Formula  Symmetry  Theory  Remark  Energy relative to the composition-weighted average of AlGaS₂Se and AlGaS₂Te in their Cm forms [meV per atom]
Al3Ga3S6TeSe2  Cm  optB86b-vdW  doubtful: it includes the strain energy of another functional's geometry  1.715